Calculated properties

When Zr substituting for one Co atom at a depth of 1.9 Å in Co/Si-terminated CoSi2(110) (optimized geometry has Zr off its nominal site) is calculated with RPBE on rescaled rev-vdW-DF2 geometries (remark: the same calculation in rev-vdW-DF2 missed its lab check on pure metals; a host atom moved far off its site), the energy to replace one cobalt atom with zirconium, using solid zirconium and ferromagnetic solid cobalt as reservoirs is 0.98 eV and the energy of segregation from the corresponding site 3.8 Å deep to this site (negative if favorable) is -1.00 eV. We ran RPBE on rescaled r²SCAN geometries on a pair of substitutional titanium (replacing cobalt) and interstitial carbon atoms in cubic Co (cobalt) (space group Fm-3m, #225) (supercell of 108 sites, pair distance 3.05 Å, 3 shared host neighbours, C with 6 neighbouring Co) (remark: not checked against measurements) and found that its E_b (positive if bound) is 0.127 eV. We ran rev-vdW-DF2//r²SCAN+rVV10 on the etch step *GaF + HF(g) → *GaF-F + H (on 1 P) (HF splitting its H-F bond; once the site has reacted with 1 HF) on clean GaP(110) surface (in-plane supercell area: 1.25 nm2) (remark: not checked against measurements; other bonds change too; the product isn't quite the equation's) and found that its reverse activation energy is 1.27 eV. We ran LAK ΔSCF on r²SCAN geometries on an In atom (with a share of the trapped electrons; neighbours O at 2.09, 2.13, 2.30 and 2.39 Å; nearest metal Zn at 2.49 Å; 4.04 Å from the defect) at interstitial H (charge -1; as a hydroxyl; nearest metals In at 2.3 Å, In at 2.5 Å, Zn at 2.5 Å, Zn at 2.6 Å and Zn at 2.7 Å) in amorphous 2:1:3 indium-gallium-zinc oxide (remark: not checked against measurements; a learned potential made the glass; metals trap two of the electrons, and in HSE06 such forms are almost never as stable as charge +1; without the cell's charged background, about 0.2 eV higher per unit of positive charge) and found that its In 3d core-level shift (CLS) from the mean In binding energy in the pristine film is -0.66 eV.